Simulation summary

Within PBEsol, a neutral missing Te atom (next to 2 Mg and 2 Zn) in MgZn2Te3 [Imm2] (30-atom host supercell) is found to have a calculated largest Eg near the Fermi energy of 1.600 eV and a calculated occupied-unoccupied gap of 1.600 eV.
Within PBEsol0, Si6CN7 [P1] (close pair) is found to have a calculated largest Eg near the Fermi energy of 2.918 eV, a calculated occupied-unoccupied gap of 2.829 eV and a maximum spin magnetic moment on a single atom of 0.430 Bohr magnetons.
Within r2SCANh, HfZr2TiO8 [I-4] is found to have a calculated largest Eg near the Fermi energy of 4.785 eV and a calculated occupied-unoccupied gap of 4.785 eV.
Within LDA, Al2CO [P-6m2] is found to have a calculated largest Eg near the Fermi energy of 1.767 eV and a calculated occupied-unoccupied gap of 1.767 eV.
Within HSE06@PBE, Sn replacing Zn (site 2 of 3) in MgZnO2 [P3m1] (1 out of 9) is found to have a calculated largest Eg near the Fermi energy of 2.096 eV and a calculated occupied-unoccupied gap of 2.096 eV. Experimentally, Mg0.5Zn0.5O (alloy) has a band gap of 4.5 eV (film).
Within HSE06, tetragonal PbTiO3 [P4mm] is found to have a calculated largest Eg near the Fermi energy of 3.222 eV and a calculated occupied-unoccupied gap of 3.222 eV.
Within PBE0@PBE, P substituting for As (next to 1 B) in Al2BAs3 [P3m1] (1 in 12) is found to have a calculated largest Eg near the Fermi energy of 1.982 eV and a calculated occupied-unoccupied gap of 1.982 eV.
Within PBE+D3, Ga replacing Ge in GeSSe [Cc] (Ga doping level: 12.5%) (remark: doubtful: the moment doesn't fit the electron count, so bands are partly filled on this k-mesh) is found to have a calculated largest Eg near the Fermi energy of 1.491 eV and a calculated occupied-unoccupied gap of 0.000 eV.